scalar-relativistic MP2 predicts that a two-atom system of uncharged Si and Ga in free space (lowest electronic state found, relative to the separate atoms) (remark: not checked against measurements) has a V(r = 0.5 Å) of 854.1 eV, a V(r = 0.7 Å) of 283.6 eV, a V(r = 0.8 Å) of 165.4 eV, a V(r = 0.9 Å) of 101.0 eV, a V(r = 1 Å) of 64.50 eV and a V(r = 1.1 Å) of 42.27 eV.

scalar-relativistic r²SCAN predicts that a two-atom system of uncharged F and Na in free space (lowest electronic state found, relative to the separate atoms) (remark: not checked against measurements) has a V(r = 0.8 Å) of 58.62 eV, a V(r = 0.9 Å) of 41.37 eV, a V(r = 1 Å) of 27.03 eV, a V(r = 1.1 Å) of 16.01 eV, a V(r = 1.2 Å) of 7.986 eV and a V(r = 1.3 Å) of 2.717 eV.

scalar-relativistic MP2 predicts that a two-atom system of uncharged Al and Ni in free space (lowest electronic state found, relative to the separate atoms) (remark: not checked against measurements) has a V(r = 1.2 Å) of 17.14 eV.

scalar-relativistic Hartree-Fock predicts that a two-atom system of uncharged Fe and Te in free space (lowest electronic state found, relative to the separate atoms) (remark: not checked against measurements) has a V(r = 2.2 Å) of 0.200 eV.